r2SCAN predicts that SnWO4 (#65) has a magnetic moment of 0.00 μB per atom.
r2SCAN gives K2YPuO4 (#10) a magnetic moment of 0.00 μB per atom.